Calculated properties

Crystal	Space group	Case	Theory	Remark	Result
non-crystalline In–Ga–Zn oxide with [In]:[Ga]:[Zn] = 3:2:1	-	Zn atom (bonded to 3 O and 1 H; to 4 O without the defect; 1.66 Å from the defect) at an O vacancy holding two H (charge 0; as two H on metals; the missing O was bonded to 2 In, 1 Ga and 1 Zn; nearest metals Zn at 1.7 Å, Ga at 2.0 Å, In at 2.8 Å, In at 2.8 Å and In at 3.2 Å)	HSE06 on r2SCAN geometries	such values missed their lab check; a learned potential made the glass; includes a lasting rearrangement of the glass	C_Q(⁶⁷Zn) 17.1 MHz
hydroxylated monoclinic HfO$_{2}$(001) surface (7.6 bridging OH/nm²)	-	intact adsorbed SiF4, surface coverage 0.95 nm⁻²	r2SCAN on r2SCAN+rVV10 geometries	-	adsorbate-induced VL shift vs. the surface before adsorption 0.80 eV
silver (Ag)	Fm$\bar{3}$m, No. 225	pure shear stress on the (110) plane in the [001] direction	r2SCAN meta-GGA	past the first instability in r2SCAN	interatomic distance of the Ag-Ag neighbours stretched most by the load at 17.5% strain in shear 3.141 Å; interatomic distance of the Ag-Ag neighbours stretched most by the load at 21% strain in shear 3.205 Å; interatomic distance of the Ag-Ag neighbours stretched most by the load at 23% strain in shear 3.247 Å; interatomic distance of the Ag-Ag neighbours stretched most by the load at 24.5% strain in shear 3.281 Å; interatomic distance of the Ag-Ag neighbours stretched most by the load at 26.2% strain in shear 3.323 Å; interatomic distance of the Ag-Ag neighbours stretched most by the load at 28% strain in shear 3.367 Å
monoclinic ZrO2	P21/c	Al on Zr's site next to Ta on Zr's site, charge -1, spin 1/2, about C1 symmetry, nucleus: Al with 6 O at 1.86 to 2.12 Å, part of the defect, 3.77 Å from the atom with the most spin	HSE06 hybrid DFT	the isotropic part lacks core polarization	smallest-magnitude principal value of the ²⁷Al hyperfine tensor 2.47 MHz; intermediate-magnitude principal component of A(²⁷Al) 2.51 MHz; ²⁷Al principal hyperfine constant A$_{ii}$ (largest in magnitude) 3.76 MHz
free-standing fluorite-type CeO$_{2}$ (Fm-3m) nanosheet with (111) faces and 5 cation layers	-	51 Å² surface cell, 3 HCl added to each of the top and bottom faces	one-shot HSE06 on r2SCAN+rVV10 orbitals and geometries	this method missed its lab check; sensitive to the arrangement of H; the k-mesh can miss a band edge	bulk-referenced ionization potential (average of the two surfaces) 8.97 eV
zinc-blende boron phosphide	-	magnesium-on-boron substitution, q = -1	PBEsol (partly with r2SCAN force constants) + T-matrix	not checked against measurements	lowest frequency of resonant phonon scattering, identified from phase shifts, sharp or broad 3.8 THz
bare (001) surface of the monoclinic polymorph of WO$_{3}$	-	ordered monolayer of the phosphonic acid C7H9O3P (R-PO(OH)2 → RPO3H* + H*, R = benzyl, H* on a surface anion), packing density 3.69 molecules/nm², 2 per supercell	r2SCAN+rVV10 on rev-vdW-DF2 geometries	this kind of calculation missed its lab check; such changes were mostly too negative; protons moved, so the layer isn't quite the equation's product	surface-dipole contribution to the work function change on coating (vacuum-level step, no band bending) -1.79 eV
Cl transfer from adsorbed SiH$_{3}$Cl to the surface, leaving adsorbed SiH$_{3}$, on Si-terminated C54-TiSi$_{2}$(111) already bearing 1.7 C$_{6}$H$_{6}$ per square nanometer	-	A = 1.82 nm²	harmonic transition-state theory on optB88-vdW//rev-vdW-DF2	the same calculation in rev-vdW-DF2 missed its lab check on clean surfaces' barriers; only an estimate, as no saddle converged	log10 of the backward rate constant in site⁻¹ s⁻¹ at 300 °C and unit coverages 8.3; log10(s$_{r}$) at 300 °C, with s$_{r}$ the reactive sticking coefficient without blocking by the layer -1.1
O vacancy near the interface of SiO$_{2}$ on Si$_{0.75}$Ge$_{0.25}$(001) strained to Si	-	5.7 Å into the amorphous SiO2 from interface 1, total charge +1, reaction: Si-H-Si → Si-Si + H on a nearby anion	HISS + transition-state theory with a kT/h prefactor	one path at one site in one model; not checked against measurements	common logarithm of the forward rate coefficient in s⁻¹, with zero-point correction, at 125 °C -21.3; common logarithm of the forward rate coefficient in s⁻¹, with zero-point correction, at 400 °C -7.1
polar Pca2_1 Hf$_{0.5}$Zr$_{0.5}$O$_{2}$(001) slab between two ZrN(110) electrodes held at the same potential	-	8 cation planes thick, ordered alloy, rock-salt ZrN strained to fit the film, abrupt single-domain model, polarization counted from cubic fluorite, at the interface that the polarization points toward	r2SCAN+rVV10	not checked against measurements; the electrode is strained by up to 6.4%; an electrode reconstructed; the film reconstructed here	surface density of contacts between the film's Hf and the electrode's N 5.0 per nm²; minimum d(Hf–N) across the interface (film Hf, electrode N) 2.18 Å; mean interfacial bond length between film Hf and electrode N 2.21 Å; areal number density of zirconium–zirconium contacts between film and electrode 18.9 per nm²; shortest contact length between film Zr and electrode Zr atoms 2.96 Å; mean interfacial contact distance d(Zr–Zr) between film and electrode 3.35 Å
reaction Si2H6* + Cl* → SiH3SiH2* + HCl* on Ni-terminated δ-Ni2Si(100) (axes b < a < c) precovered with 5.7 Cl per nm²	-	A = 1.05 nm²	rev-vdW-DF2	this method missed its lab check on clean surfaces' barriers; the layer rearranges into a higher form than its reference, and a lower one may exist; it may split as it lands	reaction barrier referenced to the separately adsorbed reactants 1.49 eV
second intermediate in the aqueous cleavage of the Zr-N bond of ZrF3-NH2 (a cluster model of the oxidised surface of a nitride of Zr) by H2O2 (keeping its O-O bond)	-	3 further explicit waters, etchant at 1 mol/L, a path on which the metal first binds the new group; at this point: with the bond whole and a new group other than water on the metal	ωB97M-V/SMD//B3LYP-D4	-	WBI of the Zr–N bond to the leaving group 0.34; central Zr atomic charge (IAO) 1.81 e; leaving-nitrogen IAO charge -0.80 e